Computed values

According to r2SCAN+rVV10, Bi3IrS6 (space group P2_1/m, monoclinic) has a cell volume per atom of 23.9 Å³/atom.
According to r2SCAN, AcFrO2 (space group P6_3/mmc, hexagonal) has a shortest Ac–O bond length of 2.57 Å and a shortest Fr–O bond length of 3.25 Å.